Calculated properties

Sn replacing Si at the (011) twin boundary in C54-phase TiSi2, solute on the silicon site, offset 2.0 Å from the boundary plane, 1.13 nm² of GB area per solute, lattice constants a < b < c by r2SCAN meta-GGA (remark: not checked against measurements) => segregation energy relative to a substitutional site in bulk TiSi2 (negative = favorable segregation) -0.11 eV